amorphous 1:3:2 indium-gallium-zinc oxide, Ga atom (bonded to 4 O; 3.73 Å from the defect) at interstitial H (charge -1; as H on metal; nearest metals Zn at 1.7 Å, Zn at 1.7 Å, Ga at 2.8 Å, Ga at 3.0 Å and Ga at 3.4 Å) / LAK on r²SCAN geometries (remark: such values missed their lab check; a learned potential made the glass; usually not the lowest form at this charge) / ⁷¹Ga quadrupolar coupling constant C_Q: 15.7 MHz